First-principles data

SevenNet-l3i5 (machine-learned potential) gives ScPO4 in I-4 a heat of formation of -2.83 eV per atom.
PBEsol predicts that an isolated sheet of MoSSe has a heat of formation of -0.84 eV per atom.
LDA predicts that Zr2TiVSi4 in Pmm2 has a heat of formation of -0.59 eV per atom.
LDA predicts that TiZrBa2O6 in #225 has a heat of formation of -3.59 eV per atom.
r2SCAN+rVV10 gives Sr3CoFe2O6 in P4/mmm a heat of formation of -2.20 eV per atom.
r2SCAN predicts that Sr2SbNbO6 in #25 has a heat of formation of -2.49 eV per atom.
SevenNet-l3i5 (machine-learned potential) gives AlGa2N3 in Cm a heat of formation of -0.82 eV per atom.
PBE predicts that HfGe3O8 in #10 has a heat of formation of -2.05 eV per atom.
WC predicts that MoTi in #221 (remark: doubtful: it includes the strain energy of another functional's geometry) has a heat of formation of -0.04 eV per atom.
PBE predicts that AlGaInN3 in #36 (remark: doubtful: it includes the strain energy of another functional's geometry) has a heat of formation of -0.50 eV per atom.
PBEsol predicts that Pd3NiGeSi3 in Pm has a heat of formation of -0.56 eV per atom.
LDA predicts that an isolated sheet of MoReSe4 (remark: doubtful: it includes the strain energy of another functional's geometry) has a heat of formation of -0.40 eV per atom.
PBE gives Li2GeCrS6 in #146 (remark: doubtful: it includes the strain energy of another functional's geometry) a heat of formation of -0.48 eV per atom.
PBE+D3(BJ) predicts that In2PSb in #160 (remark: doubtful: it includes the strain energy of another functional's geometry) has a heat of formation of -0.08 eV per atom.
PBE+U predicts that FeZnCsF6 in #74 has a heat of formation of -2.80 eV per atom.
revPBE gives SiSn in #186 a heat of formation of 0.17 eV per atom.
PBE gives KRbSn2I6 in P4/mmm a heat of formation of -0.99 eV per atom.
revPBE predicts that Ga3In2P4As in #44 (remark: doubtful: it includes the strain energy of another functional's geometry) has a heat of formation of -0.32 eV per atom.
PET-OMAD-S (machine-learned potential) predicts that Re2SSe3 in #156 (remark: doubtful: it includes the strain energy of another functional's geometry) has a heat of formation of -0.18 eV per atom.
PBEsol gives AuCu2Sb in #216 a heat of formation of 0.20 eV per atom.
PBEsol gives AlBiSc2O6 in #187 a heat of formation of -2.59 eV per atom.
PBEsol predicts that GaInSc2O6 in #187 has a heat of formation of -2.63 eV per atom.
PBE predicts that NbTiSrBaO6 in #216 (remark: doubtful: it includes the strain energy of another functional's geometry) has a heat of formation of -2.98 eV per atom.
rev-vdW-DF2 gives ZrPtS4 in P2/m (remark: doubtful: it includes the strain energy of another functional's geometry) a heat of formation of -1.08 eV per atom.